DFT results

At the r²SCAN level, Zr5S8 in R-3m shows a mean Bader charge (Zr) of 1.99 e and a mean Bader charge (S) of -1.25 e. At the r²SCAN level, orthorhombic GaY$_3$Zn$_3$ in Imm2, #44 (remark: metallic, and in good metals electrons carry most of the heat) shows a bulk over shear modulus of 1.75, a longitudinal sound speed of 4.58 km/s, a transverse sound speed of 2.61 km/s, a mean sound speed of 2.90 km/s, a Debye temperature of 308 K and a minimum lattice thermal conductivity of 0.69 W/(m K). According to r²SCAN, monoclinic AgMg$_2$Pd$_8$ in C2/m, #12 has an interband ε2 (0.5 eV) of 80, an interband ε2 (0.75 eV) of 59, an interband ε2 (1 eV) of 44, an interband ε2 (1.25 eV) of 32, an interband ε2 (1.5 eV) of 25 and an interband ε2 (2 eV) of 18. At the r²SCAN level, trigonal GaCdAgF6 in #163 shows a hole mass (in the ab plane) of 6.7 m_e and a hole mass (along c) of 5.6 m_e. At the r2SCAN+U level, orthorhombic F$_6$FrNiZn in Imma, #74 shows an electrons per atom (filled shells, Zn 3d) of 9.9, a band centre from the valence band top (filled shells, Zn 3d) of -3.25 eV, an electrons per atom (filled shells, Ni 3d) of 7.9, a band centre from the valence band top (filled shells, Ni 3d) of -3.04 eV, an electrons per atom (filled shells, F 2p) of 5.7 and a band centre from the valence band top (filled shells, F 2p) of -2.78 eV. At the r²SCAN level, tetragonal Ba$_5$Sr$_4$ in I4/mmm, #139 shows a log moment slope with log volume of 0.07 and a hydrostatic bulk modulus of 10.1 GPa. At the r2SCAN+rVV10 shifted to the HSE06 gap level, triclinic Al$_2$Cs$_4$S$_5$ in P$\bar{1}$, #2 shows a refractive index at long wavelengths of 1.93, an electronic permittivity of 3.71, a refractive index at 589 nm of 1.98, a birefringence at long wavelengths of 0.052, a birefringence at 589 nm of 0.060 and a Abbe number of 24. At the r²SCAN level, monoclinic C$_3$Co$_3$Cr$_4$Sc$_2$ in C2/c, #15 shows an electrons per atom (filled shells, C 2p) of 3.2 and a band centre from the Fermi level (filled shells, C 2p) of -4.33 eV. At the r²SCAN level, Ti4Al in Imma shows a net magnetic moment of 0.00 μB per atom. At the r²SCAN level, La2Pd2GeBi in P-6m2 shows a wavelength (dip in reflectance) of 560 nm and a reflectance (dip in reflectance) of 33 %. According to r2SCAN+rVV10, rhombohedral Cl$_6$In$_2$RbSc in R$\bar{3}$, #148 has a calculated least direct gap of 3.36 eV. According to r²SCAN, trigonal Ir$_2$O$_6$Pb in P$\bar{3}$1m, #162 has a calculated band gap with spin-orbit coupling of 0.00 eV. According to r²SCAN, cubic CeO$_6$PdRa$_2$ in Fm$\bar{3}$m, #225 has a mean Bader basin volume (Ra) of 25.0 Å³, a mean Bader basin volume (Ce) of 14.8 Å³, a mean Bader basin volume (Pd) of 10.9 Å³ and a mean Bader basin volume (O) of 12.9 Å³. At the r²SCAN level, monoclinic CaF$_5$Pt in C2/c, #15 shows a net magnetic moment of 0.00 μB per atom. At the r²SCAN level, Ba3Sr4Ag in P4/mmm shows a mean Bader basin volume (Ba) of 54.7 Å³, a mean Bader basin volume (Sr) of 51.4 Å³ and a mean Bader basin volume (Ag) of 49.3 Å³. At the r²SCAN level, tetragonal As$_3$InRh$_4$Sr$_2$ in P$\bar{4}$m2, #115 shows a field gradient Vzz (Sr) of 2.27 ×10²¹ V/m², a field gradient's asymmetry (Sr) of 0.64, a quadrupole coupling size (Sr) of 16.8 MHz, a highest NQR line (Sr) of 2.70 MHz, a field gradient Vzz (In) of -9.59 ×10²¹ V/m² and a field gradient's asymmetry (In) of 0.00. According to HSE06, orthorhombic AgSSeTl in I2$_1$2$_1$2$_1$, #24 has a calculated least direct gap of 0.21 eV, a calculated band gap with spin-orbit coupling of 0.19 eV and a calculated least direct gap with spin-orbit coupling of 0.19 eV. At the r2SCAN+rVV10 level, rhombohedral As$_2$Po$_4$Sn in R$\bar{3}$m, #166 shows a field gradient Vzz (As) of -0.75 ×10²¹ V/m², a field gradient's asymmetry (As) of 0.00, a quadrupole coupling size (As) of 5.65 MHz and a highest NQR line (As) of 2.83 MHz. At the r²SCAN level, La2Cu2O2TeSe in P4mm shows a field gradient Vzz (Cu) of 0.65 ×10²¹ V/m², a field gradient's asymmetry (Cu) of 0.45, a quadrupole coupling size (Cu) of 3.47 MHz, a highest NQR line (Cu) of 1.79 MHz, a field gradient Vzz (O) of 0.48 ×10²¹ V/m² and a field gradient's asymmetry (O) of 0.76. At the r²SCAN level, MgMnNi2C in P4/mmm shows a quadrupole coupling size (Mn) of 120 MHz, a highest NQR line (Mn) of 36.0 MHz, a field gradient Vzz (Ni) of -1.96 ×10²¹ V/m², a field gradient's asymmetry (Ni) of 0.66, a quadrupole coupling size (Ni) of 7.68 MHz and a highest NQR line (Ni) of 4.11 MHz. At the r²SCAN level, La2AuGe2 in C2/m shows a states at the Fermi level per eV per atom of its element (La 5d) of 0.54, a states at the Fermi level per eV per atom of its element (La 4f) of 0.055, a states at the Fermi level per eV per atom of its element (Au 5d) of 0.058, a states at the Fermi level per eV per atom of its element (Ge 4s) of 0.018 and a states at the Fermi level per eV per atom of its element (Ge 4p) of 0.15. At the r2SCAN+rVV10 level, tetragonal CeSSb in P4/nmm, #129 shows a nearest neighbours (Ce–S) of 2.86 Å and a nearest neighbours (Sb–Sb) of 2.93 Å. At the r2SCAN+rVV10 shifted to the HSE06 gap level, orthorhombic As$_2$CsGaRb$_2$ in Ibam, #72 shows a refractive index at 589 nm (along a) of 2.76, a refractive index at 589 nm (along b) of 2.88 and a refractive index at 589 nm (along c) of 3.22. At the r2SCAN shifted to the HSE06 gap level, trigonal Ba$_3$Ga$_2$HfO$_8$ in P$\bar{3}$m1, #164 shows a refractive index at 589 nm (across c) of 1.91 and a refractive index at 589 nm (along c) of 1.98.